Substitutional zinc paired with substitutional germanium in silicon-I (charge -1, spin 1/2, about Cs symmetry, nucleus: Si with 4 Si at 2.35 to 2.36 Å, 5.97 Å from the atom with the most spin) was studied in DD-PBE0 on HSE06 geometries (remark: sensitive to the k-mesh), where its atomic spin population (Voronoi partitioning) equals 0.024 electrons.